Calculations on a cubic Xe(110)/hexagonal MgMoN2(10-12) heterostructure with r2SCAN+rVV10 with HSE06 band edges yield a valence-band offset (film minus the substrate) of -3.78 eV and a conduction-band offset (film minus the substrate) of 1.91 eV.
With r2SCAN+rVV10 with HSE06 band edges, we obtain for an orthorhombic P(010)/cubic RbI(110) heterostructure a valence-band offset (film minus the substrate) of 1.64 eV and a conduction-band offset (film minus the substrate) of -2.57 eV.
Calculations on a hexagonal SrTa4O11(10-12)/orthorhombic Rh2S3(010) heterostructure with r2SCAN+rVV10 with HSE06 band edges yield a valence-band offset (film minus the substrate) of -1.64 eV and a conduction-band offset (film minus the substrate) of 2.13 eV.
With r2SCAN+rVV10 with HSE06 band edges, we obtain for a rhombohedral Al4C3(0001)/tetragonal ThOTe(001) heterostructure a valence-band offset (film minus the substrate) of 0.205 eV and a conduction-band offset (film minus the substrate) of 1.81 eV.